Task: estimate the r²SCAN result for HfNb4 (#12).
Answer: average of the 14 shortest interatomic distances from the Hf site 3.099 Å